When the band of the O-H stretch of weakly hydrogen-bonded OH bonded to Si (the higher in wavenumber of 2 such; 2 modes per cell) at the reacting site before the step O-H* + HfCp2Me2 → O-Hf(C5H5)2Me* + CH4 on (101)-oriented alpha-cristobalite SiO₂ with 4.9 Q3 Si-OH surface sites per nm² (supercell cross-section 1.6 nm²) is calculated with PBEsol (remark: such values missed their lab check in r2SCAN+rVV10), the ω_harm (intensity-weighted mean) is 3587 cm^-1.